Computed values

formula & case & functional & remark & vacuum-level shift ΔE_vac from the unmodified surface, with the slab-interior potential as reference [eV] \\
\hline
(0001)-oriented α-phase Al₂O₃ (initially adsorbate-free) with 2 Br substituted per O removed, at 2.9 O removed per nm² & surface unit cell of 1.37 nm² & rev-vdW-DF2//r2SCAN+rVV10 & a rebuilt layer, which a real surface needn't reach & 1.78 \\